Computed values

[DFT (r2SCAN)] Mo3Al8 (C2/m), Mo_Al–Al_i defect pair, minimum-energy arrangement from the configurations searched, β (deg) = 101: defect relaxation volume (99-site supercell) = 25.1 Å3
[DD-PBE0 on HSE06 geometries] α-quartz SiO2, N_O–Cu_i complex, charge +2, spin 1, about C1 symmetry, nucleus: O with 2 Si at 1.64 to 1.66 Å, 2.52 Å from the atom with the most spin: ¹⁷O isotropic hyperfine coupling constant = -13.0 MHz, ¹⁷O anisotropic hfi parameter (A∥ − a)/2 = -2.98 MHz, ¹⁷O nuclear quadrupole coupling e²Qq/h = -4.81 MHz, net spin within the atom's Voronoi cell = 0.036 electrons
[transition-state theory on r2SCAN+rVV10] clean (111) surface of copper, reaction HfCp2Me2 → Hf(C5H5)Me2* + C5H5* (HfCp2Me2 = bis(cyclopentadienyl)dimethylhafnium), 0.88 nm² periodic slab, gas held at 10 Pa (remark: this method missed its lab check on sticking probabilities; crowded by its periodic images; with estimated vibrations): log10(A / s⁻¹) for the reaction from the adsorbed state at 250 °C = 11.5, base-10 logarithm of the unimolecular rate constant from the adsorbed state in s⁻¹ at 250 °C = 0.4
[PBEsol ΔSCF on r2SCAN+rVV10 geometries] a-InGaZnO4 with OH coverage of 6.9 nm⁻², surface In atom (bonded to 4 O; 4.3 Å below the adsorbate-free surface's top heavy atom) beside the adsorbed product of the step O-H* + O-GaMe2* → (O)2GaMe* + CH4 (earlier: GaMe3 binds at O-H and loses Me as CH4), coverage = 0.86/nm2 (remark: its lab check passed, but had no case like this; one small patch, and a learned potential made the glass; the surface is metastable, as it has a lower form; its calibration, in a metal, may not carry over; the product may have lower forms): In 3d5/2 core-electron binding energy (CEBE) from the adsorbate-free substrate's vacuum level on a scale anchored to one measured line = 449.12 eV
[r2SCAN + Boltzmann transport with a constant mean free path] Au3In2 (P-3m1), r2SCAN structure (remark: this method missed its lab check; the lattice has imaginary phonons at 295 K in one or more functionals; the bands' parts of the mean Hall coefficient nearly cancel, so unequal scattering could change even its sign): ordinary Hall effect (OHE) coefficient in a weak a-axis magnetic field at 295 K (negative for electrons) = 0.553 ×10⁻¹⁰ m³/C, ordinary Hall coefficient R0 in the low-field limit (T = 295 K, H ∥ c, negative for electrons) = 0.769 ×10⁻¹⁰ m³/C, direction-averaged ordinary low-field Hall coefficient RH at 295 K (negative for electrons) = 0.625 ×10⁻¹⁰ m³/C
[CCSD(T)//ωB97X-D3(BJ)] dissociation of gaseous C2F2 into two CF fragments, parent molecule: difluoroacetylene (remark: not checked against measurements): D_0 = 4.85 eV
[rev-vdW-DF2 on r2SCAN+rVV10 geometries] one Pd atom on free-standing graphene with a single C vacancy whose 3 rim atoms are replaced by N (remark: not checked against measurements): cross-layer diffusion barrier starting at the landing site = 2.70 eV
[r2SCAN+rVV10] SiH4 adsorbed on the clean Si-Co-Si-terminated CoSi2(111) surface, molecular adsorption, coverage 0.91 nm⁻² (remark: at best metastable, as a reacted form is lower in r2SCAN+rVV10): shortest nonbonded distance from Si of the adsorbed species to Co of the substrate surface = 4.15 Å, largest change in Si-H bond length on adsorption = 0.003 Å
[ωB97M(2)//PBE0-D3(BJ)] gas-phase reaction Lu(OMe)3 → LuH(OMe)2 + HCHO (remark: not checked against measurements; the saddle lies below the separated products): enthalpy of activation at 298 K (one step) = 163.1 kJ/mol
[r2SCAN+rVV10//rev-vdW-DF2] Al(acac) adsorbed on Al/Co-terminated CoAl(110), acac: acetylacetonate (remark: the same calculation in rev-vdW-DF2 missed its lab check; the slab's lower magnetic state isn't used): energy of formation from Al(s), CH4(g), H2O(g) and H2(g) = 2.51 eV
[HSE06 on r2SCAN geometries] amorphous In-Ga mixed oxide with a molar In-to-Ga ratio of 3:1, O atom (bonded to 2 In and 1 Ga; 2.58 Å from the defect) at interstitial H (charge -1; as a hydroxyl; nearest metals Ga at 2.4 Å, Ga at 2.5 Å, In at 2.7 Å, Ga at 2.8 Å and In at 3.0 Å) (remark: such values missed their lab check; a learned potential made the glass; it may ionize in a larger cell; metals trap two of the electrons, and in HSE06 such forms are almost never as stable as charge +1; includes a lasting rearrangement of the glass): ¹⁷O C_Q = 4.59 MHz
[PBEsol ΔSCF on r2SCAN+rVV10 geometries] bare Si(100), with buckled dimers (p(2×2)), C atom (in C4F6, which has no bond to the surface; bonded to 2 F and 2 C; one of 2 alike) of reacted octafluorocyclobutane (split into C4F6 (with no bond to the surface) and 2 × F (on Si)), coverage 0.85 per nm² (remark: its lab check passed, but had no case like this; other products may be lower): C 1s core-electron binding energy (CEBE) from the adsorbate-free substrate's vacuum level on a scale anchored to one measured line = 295.68 eV